DFT results

ωB97M-V//r²SCAN+rVV10 with a CCSD(T) cluster correction run on hydroxylated low-quartz SiO2(0001) with 9.7 geminal Si-OH per nm², etch step (*O)2Si(OH)2 + COF2(g) → (*O)2SiF(OH) + COF(OH)(g) (COF2 replacing OH), surface area of 1.44 nm² per cell (remark: not checked against measurements) finished: reactant adsorption energy before reaction (negative means binding) = -0.32 eV, E_rxn, isolated reactants to isolated products = -0.50 eV, reaction energy from the separated reactants to the adsorbed products, before desorption = -1.24 eV, desorption energy of the gaseous reaction product = 0.74 eV
r²SCAN+rVV10 run on Si(100)-(2×1) passivated with one Cl per dimer atom (two per dimer), etch step (*Si)2(*SiCl)GeCl + HCl(g) → (*Si)2GeCl2 + *SiHCl (HCl breaking the Ge-Si dimer bond; Ge in place of the reacting Si atom), surface area of 1.18 nm² per cell (remark: not checked against measurements) finished: reactant adsorption energy before reaction (negative means binding) = -0.18 eV, ΔE from the separated reactants to the product = 0.27 eV
rev-vdW-DF2//r²SCAN+rVV10 run on clean Si0.5Ge0.5(001)-(2×1), coherently strained to the Si lattice constant (−2.0%), reaction Si2H6(g) → Si2H5* + H* (dissociative adsorption) at the two atoms of one dimer (bare Si and bare Si), A = 2.36 nm² per surface cell (remark: not checked against measurements; one random arrangement of the alloy) finished: reactant adsorption energy (negative if bound) = -0.51 eV, ΔE_rxn from the separated reactants to the product = -2.23 eV